First-principles data

1. silanol-terminated SiO2 (α-cristobalite, (101) face) with 4.9 single ≡Si–OH sites per nm², Y atom (in C12H14Y; bonded to 10 C, and to 2 O of the surface) of the adsorbed product of the step O-H* + Y(MeCp)3 → O-Y(MeCp)2* + MeCpH, coverage 0.61 per nm²: r2SCAN+rVV10 (remark: the product may have lower forms) length of the shortest yttrium–carbon bond 2.61 Å, largest bond length d(Y–C) 2.73 Å, smallest r(Y–O) to a substrate atom 2.20 Å, longest Y–O(surf) bond length 2.47 Å, vertical offset Δz from the highest non-H atom of the pre-adsorption surface 1.5 Å